Computed values

GGA-PBEsol predicts that an iron dopant on a silicon site (Fe_Si) (6-fold site) in cubic Si3N4 (4.17% Fe doping) has a total magnetic moment per cell of 2 μB and a largest atomic spin magnetic moment of 1.738 μB.

optB88-vdW predicts that a 2D sheet of Sb2SeTe2 in R3m, No. 160 (2L) (remark: doubtful) has a CBM depth below vacuum of 4.35 eV.